DFT results

Formula  Symmetry  Case  Theory  Remark  Result
tetragonal HfO<sub>2</sub>:Ba,Nb (P42/nmc, 6.25% Ba and 12.5% Nb relative to all cations)  -  fully relaxed, single Hf<sub>26</sub>Nb<sub>4</sub>Ba<sub>2</sub>O<sub>64</sub> SQS  HSE06 on r2SCAN+rVV10 geometries  the same calculation in r2SCAN+rVV10 missed its lab check; the tetragonal cell is distorted, and is tetragonal only on average  energy relative to the polar Pca21 phase -10.6 meV per formula unit
Ir(211) surface step HCOOH(a) → HCOO(a) + H(a) (1.6 MeCp/nm² preadsorbed)  -  surface cell area 1.82 nm²  RPBE//rev-vdW-DF2  -  activation barrier from the adsorbed reactant 0.17 eV; reverse activation barrier from the separately adsorbed products 1.36 eV
copper (Cu)  Fm-3m  random substitution of copper by sulfur, defect-to-lattice-site ratio 12.0:100, frozen ions, orientationally averaged  PBEsol + Kubo-Greenwood  -  residual resistivity 116 μΩ cm; residual resistivity per defect concentration 9.7 μΩ cm per % of sites
bulk CdF<sub>2</sub> crystal  Fm-3m  etch reaction CdF2(s) + 2 pyridine(g) → CdF2(py)2(g) (py = pyridine)  r2SCAN+rVV10  -  overall reaction energy per atom removed 1.40 eV
rutile tin(IV) oxide  P4<sub>2</sub>/mnm  Ta<sub>Sn</sub>-Zn<sub>Sn</sub> associate, lowest-energy configuration for each charge state  HSE06  not checked against measurements  relaxation volume (charge +1, Fermi level at the valence band top) 1.1 Å³; relaxation volume (charge +1, Fermi level at the conduction band bottom) 9.9 Å³
bare Co(0001)  -  surface Co atom (bonded to H and 9 Co; level with the adsorbate-free surface's top heavy atom; one of 4 alike) beside reacted H2Se (split into Se (on Co) and 2 × H (on Co)), coverage 1.19 per nm²  r2SCAN ΔSCF on r2SCAN+rVV10 geometries  its lab check passed, but had no case like this; its calibration, in a metal, may not carry over; other products may be lower; about the mean of a spin-split line  core-level Co 2p3/2 binding energy (from the Fermi level, calibrated to one measured line) 778.38 eV
(101) surface of α-cristobalite SiO<sub>2</sub> with 4.9 Q³ silanols/nm²  -  band of the bend of OH bonded to Si (mixed with the Si-O stretch of OH bonded to Si; motion of the slab's own bonds; 2 modes per cell) at the reacting site after the step O-HfI3* + H → O-HfI2* + HI (earlier: HfI4 binds at O-H and loses I as HI), cell area 1.6 nm²  PBEsol  such values missed their lab check in r2SCAN+rVV10; the product may have lower forms  harmonic wavenumber (intensity-weighted mean) 903 cm-1
near-interface Mg_Hf in an a-HfO<sub>2</sub>/a-SiO<sub>2</sub> stack  -  interface 2, depth 0.2 Å into a-SiO<sub>2</sub>, 7 oxygen neighbors  HISS  one site in one model; includes a wider rearrangement of the stack; involves a charge at which the stack's own anions bond to each other; not converged with the cell's size; the same calculation in HSE06 missed its lab check  effective correlation energy U (charge -1) -1.39 eV